Calculated properties

HSE06 predicts that a vanadium interstitial defect in Si (silicon) (charge +2, spin 3/2, about Td symmetry, nucleus: Si with 4 Si at 2.34 to 2.35 Å, 4.82 Å from the atom with the most spin, mean of 4 alike) has an atomic spin population (Voronoi partitioning) of 0.016 electrons, a PAW-sphere s spin population of the atom of 0.002 electrons, a l = 1 component of the spin population in the atom's PAW sphere of 0.005 electrons and a d-projected spin magnetization within the atom's PAW sphere of 0.001 electrons.